Computed values

TiFeCoSi (P4222) / OFR2 (remark: doubtful: it includes the strain energy of another functional's geometry) / ΔH_f -0.51 eV atom⁻¹
ordered Zr1.5Ti0.5InC (P3m1) / AM05 (remark: doubtful: it includes the strain energy of another functional's geometry) / ΔH_f -0.73 eV atom⁻¹